Simulation summary

* polar orthorhombic (Pca21) Hf0.5Zr0.5O2 with Tm on 18.8% of the cation sites and compensating vacancies on 4.69% of the O sites, stress-free, one quasi-random Hf13Zr13Tm6O61 cell: r2SCAN+rVV10 (remark: the polar phase is strongly distorted) mean net Bader charge of Tm 2.22 e, mean net Bader charge of Hf 2.72 e, mean net Bader charge of Zr 2.68 e, mean net Bader charge of O -1.37 e
* tetragonal (P42/nmc) ZrO2 with Tm on 12.5% of the cation sites and compensating vacancies on 3.12% of the O sites, stress-free, one quasi-random Zr28Tm4O62 cell: r2SCAN+rVV10 mean net Bader charge of Tm 2.23 e, mean net Bader charge of Zr 2.69 e, mean net Bader charge of O -1.36 e
* O-deficient, Tm-doped monoclinic ZrO₂ (P21/c), 18.8% of cation sites holding Tm and 4.69% of O sites empty for charge neutrality, σ = 0, single SQS configuration, Zr₂₆Tm₆O₆₁: r2SCAN+rVV10 (remark: the monoclinic phase is strongly distorted) mean net Bader charge of Tm 2.20 e, mean net Bader charge of Zr 2.67 e, mean net Bader charge of O -1.36 e
* thulium-doped tetragonal HfO₂ (space group P42/nmc) with Tm on 12.5% of its cation sites and compensating vacancies on 3.12% of its O sites, σ = 0, single SQS configuration, Hf₂₈Tm₄O₆₂: r2SCAN+rVV10 (remark: the tetragonal cell is distorted, and is tetragonal only on average; the atoms moved further after the cell was relaxed, which leaves some stress; nearer to cubic than to tetragonal) mean net Bader charge of Tm 2.23 e, mean net Bader charge of Hf 2.73 e, mean net Bader charge of O -1.38 e